DFT results

Task: estimate the HSE06 result for a near-interface V_Si-H defect at SiO2 on the polar faces of 4H-SiC (0.7 Å deep in 4H-SiC, interface 1, Si-face (0001) 4H-SiC/SiO2) (remark: one site in one model; a metastable level; the passivant doesn't stay bonded at the defect; the defect moves or rebonds away from this site; includes a wider rearrangement of the stack; its depth differs with its charge; this method missed its lab check).
Answer: transition level above valence band of 4H-SiC (+3/+2) 1.14 eV